Calculated properties

r2SCAN gives Ba3SrMg2P3Cl3 [Cm] (remark: doubtful: it includes the strain energy of another functional's geometry) a formation energy of -1.6 eV/atom. PBEsol predicts that F$_{3}$HHf$_{2}$Te$_{2}$ [Fmmm] has a formation energy of -1.9 eV/atom. vdW-DF-cx predicts that HfRhGe [P-62m] (remark: doubtful: it includes the strain energy of another functional's geometry) has a formation energy of -0.9 eV/atom. PET-OMat-S+D3(BJ) (machine-learned potential) predicts that Al$_{2}$GaPSb$_{2}$ [P3m1] has a formation energy of -0.2 eV/atom.